DFT results

- Na₆S₇Si₂ (C2/c): r2SCAN r2SCAN band gap before spin-orbit correction 3.78 eV
- BrCl₃Cs₂Sr (Immm): r2SCAN+rVV10 Sr–Cl nearest-neighbor distance 2.80 Å, Sr–Br nearest-neighbor distance 2.92 Å, Cs–Cl nearest-neighbor distance 3.34 Å